1. regular interfacial Si-N bond at polar 4H-SiC faces covered by nitrided SiO2, 1.6 Å into the amorphous SiO2 from interface 1, the Si face, (0001), of 4H-SiC against nitrided SiO2, total charge 0, reaction: Si-N + HF → Si-F + H-N: r2SCAN + harmonic transition-state theory (remark: one path at one site in one model; may include a change elsewhere in the stack; only H's modes are counted; no tunnelling; not checked against measurements) kinetic isotope effect on the forward rate, hydrogen over deuterium (at 125 °C) 3.4, kinetic isotope effect on the forward rate, hydrogen over deuterium (at 400 °C) 2.3, kinetic isotope effect on the reverse rate, hydrogen over deuterium (at 125 °C) 3.9, kinetic isotope effect on the reverse rate, hydrogen over deuterium (at 400 °C) 2.4
2. Si DB with Si_2O backbonding near the HfSiO4/Si(001) interface, 0.6 Å into the Si from interface 2, the lower (001) face of Si against HfSiO4, total charge 0, reaction: Si-H → H in one of that atom's back bonds: r2SCAN + harmonic transition-state theory (remark: one path at one site in one model; only H's modes are counted, with one too many at the saddle; no tunnelling; the same calculation in HSE06 missed its lab check) kinetic isotope effect on the forward rate, hydrogen over deuterium (at 125 °C) 1.3, kinetic isotope effect on the forward rate, hydrogen over deuterium (at 400 °C) 1.1, kinetic isotope effect on the reverse rate, hydrogen over deuterium (at 125 °C) 1.1, kinetic isotope effect on the reverse rate, hydrogen over deuterium (at 400 °C) 1.0
3. a Ge dangling bond (backed by two Ge and one O) near the interface of GeO2 on Ge(001), 0.9 Å into the Ge from interface 1, total charge 0, reaction: Ge-H + NH3 → Ge-NH2 + H2: r2SCAN + harmonic transition-state theory (remark: one path at one site in one model; the bonds that change differ from those named; an end point may not be fully relaxed; may include a change elsewhere in the stack; more than one step, with one saddle converged; the path dips below its start; only H's modes are counted; no tunnelling; not checked against measurements) kinetic isotope effect on the forward rate, hydrogen over deuterium (at 125 °C) 6.8, kinetic isotope effect on the forward rate, hydrogen over deuterium (at 400 °C) 3.1
4. Si DB with Si_2O backbonding near the SiO2/Si(001) interface, 1.2 Å into the Si from interface 1, total charge +1, reaction: Si-H + H on an anion → bare Si + H2: r2SCAN + harmonic transition-state theory (remark: one path at one site in one model; the reactants have a lower arrangement; only H's modes are counted; no tunnelling; the same calculation in HSE06 missed its lab check) kinetic isotope effect on the forward rate, hydrogen over deuterium (at 125 °C) 4.8, kinetic isotope effect on the forward rate, hydrogen over deuterium (at 400 °C) 2.7
5. an O vacancy near the interface of amorphous La2O3 on amorphous HfO2, 5.4 Å into the amorphous HfO2 from interface 1, total charge +1, reaction: H in the O vacancy → the vacancy + H on a nearby anion: r2SCAN + harmonic transition-state theory (remark: one path at one site in one model; a higher saddle may be missing; only H's modes are counted; no tunnelling; not checked against measurements) kinetic isotope effect on the forward rate, hydrogen over deuterium (at 125 °C) 0.7, kinetic isotope effect on the forward rate, hydrogen over deuterium (at 400 °C) 1.0, kinetic isotope effect on the reverse rate, hydrogen over deuterium (at 125 °C) 1.4, kinetic isotope effect on the reverse rate, hydrogen over deuterium (at 400 °C) 1.3
6. an In dangling bond (backed by two As and two O) near the interface of Al2O3 on In-terminated InAs(001), 1.0 Å into the InAs from interface 1, the upper cation-terminated (001) face of InAs against Al2O3, total charge 0, reaction: In-H → bare In + H in a nearby bond: r2SCAN + harmonic transition-state theory (remark: one path at one site in one model; the bonds that change differ from those named; HSE06 and r2SCAN have different tops; a lower spin state wasn't relaxed; only H's modes are counted; no tunnelling; not checked against measurements) kinetic isotope effect on the forward rate, hydrogen over deuterium (at 125 °C) 2.3, kinetic isotope effect on the forward rate, hydrogen over deuterium (at 400 °C) 1.7, kinetic isotope effect on the reverse rate, hydrogen over deuterium (at 125 °C) 2.4, kinetic isotope effect on the reverse rate, hydrogen over deuterium (at 400 °C) 1.8
7. O vacancy near the interface of SiO2 on Si0.75Ge0.25(110) strained to Si, 0.1 Å into the Si0.75Ge0.25 from interface 1, total charge 0, reaction: Si-Si + H2 → Si-H + H-Si: r2SCAN + harmonic transition-state theory (remark: one path at one site in one model; only H's modes are counted; no tunnelling; not checked against measurements) kinetic isotope effect on the forward rate, hydrogen over deuterium (at 125 °C) 1.9, kinetic isotope effect on the forward rate, hydrogen over deuterium (at 400 °C) 2.0, kinetic isotope effect on the reverse rate, hydrogen over deuterium (at 125 °C) 2.2, kinetic isotope effect on the reverse rate, hydrogen over deuterium (at 400 °C) 1.8
8. O vacancy near the interface of SiO2 on Si0.5Ge0.5(001) strained to Si, 0.9 Å into the Si0.5Ge0.5 from interface 1, total charge 0, reaction: Si-Si + H2O → Si-OH + H-Si: r2SCAN + harmonic transition-state theory (remark: one path at one site in one model; the bonds that change differ from those named; the reactants have a lower arrangement; only H's modes are counted, with one too many at the saddle; no tunnelling; not checked against measurements) kinetic isotope effect on the forward rate, hydrogen over deuterium (at 125 °C) 1.6, kinetic isotope effect on the forward rate, hydrogen over deuterium (at 400 °C) 1.3
9. an O vacancy near the interface of amorphous Al2O3 on β-Ga2O3(-201), 5.0 Å into the amorphous Al2O3 from interface 1, total charge +2, reaction: H in the O vacancy + H on a nearby anion → the vacancy + H2: r2SCAN + harmonic transition-state theory (remark: one path at one site in one model; only H's modes are counted; no tunnelling; not checked against measurements) kinetic isotope effect on the forward rate, hydrogen over deuterium (at 125 °C) 2.6, kinetic isotope effect on the forward rate, hydrogen over deuterium (at 400 °C) 2.0, kinetic isotope effect on the reverse rate, hydrogen over deuterium (at 125 °C) 1.5, kinetic isotope effect on the reverse rate, hydrogen over deuterium (at 400 °C) 1.7
10. a regular O atom near the interface of Si4O5N2 on Si(001), 0.2 Å into the Si from interface 1, total charge +1, reaction: H in a bond of the channel → H on the interface's O: r2SCAN + harmonic transition-state theory (remark: one path at one site in one model; an end point may not be fully relaxed; more than one step, with one saddle converged; the reactants have a lower arrangement; only H's modes are counted; no tunnelling; not checked against measurements) kinetic isotope effect on the forward rate, hydrogen over deuterium (at 125 °C) 2.8, kinetic isotope effect on the forward rate, hydrogen over deuterium (at 400 °C) 1.9